LDA run on Ge3SSeTe, two-dimensional (2D) nanosheet (remark: doubtful) finished: ionization energy = 5.90 eV
WC run on Cu2SrO3 (Cmmm), (100) slab, 7.8 Å thick film finished: ionization energy = 4.21 eV
r2SCAN run on Al2CO (P-6m2), (11-20) slab, 5.2 Å thick film finished: ionization energy = 4.98 eV
HSE06@PBE run on RbCsCl2 (P-3m1), (10-10) slab, 8.0 Å thick film finished: ionization energy = 7.27 eV
PBE run on zinc blende SiGe (F-43m), (110) slab, 9.9 Å slab, dangling bonds saturated with H finished: ionization energy = 4.55 eV
PBEsol run on rock-salt CaSe (Fm-3m), (110) surface, 8.3 Å film finished: ionization energy = 4.48 eV
HSE06@PBE run on GaAlAsSb (R3m), (11-20) surface, 10.6 Å film finished: ionization energy = 5.12 eV
HSE06@PBE run on Ga2SeS (P3m1), two-dimensional (2D) nanosheet, 1L nanosheet (remark: doubtful) finished: ionization energy = 6.60 eV
PBEsol+D3 run on Cd2PI (P3m1), (11-20) slab, 10.9 Å thick film finished: ionization energy = 5.01 eV
PBE run on AlAs, (110) slab, ~14 Å thick, outermost As replaced by Sb finished: ionization energy = 4.73 eV
HSE06@PBE run on InAgTe2 (I-42d), (110) slab, 7.0 Å thick film finished: ionization energy = 5.74 eV
LDA run on BiSb5Se3Te6 (Cm), two-dimensional (2D) nanosheet, 2-layer slab finished: ionization energy = 4.89 eV
PBE run on Sn3Ge (P3m1), (11-20) surface, 9.1 Å film, hydrogen-capped finished: ionization energy = 4.72 eV
PBE run on ScGaAl2N4 (Cm), (010) surface, 8.1 Å film finished: ionization energy = 4.95 eV
HSE06@PBE run on rock salt SrTe (Fm-3m), (110) slab, 11.7 Å thick film finished: ionization energy = 4.49 eV
r2SCAN run on SnSi2N4 (P2_1/m), (010) slab, 7.6 Å thick film finished: ionization energy = 5.77 eV